DFT results

Q: What does HLE16 give for tetragonal ordered Cs0.25K0.25Rb0.5LiTe (space group I4mm, tetragonal) (+0.75% (001) biaxial strain)?
A: The mean electronic relative permittivity is 3.542, the long-wavelength refractive index (mean over directions) is 1.882 and the birefringence (extraordinary less ordinary index) is -0.076.

Q: What does r2SCAN+D3(BJ)-ATM give for RbGeSbBr6 (space group P312) (+1% uniaxial strain along [0001])?
A: The mean electronic relative permittivity is 3.780, the long-wavelength refractive index (mean over directions) is 1.944 and the birefringence (extraordinary less ordinary index) is -0.303.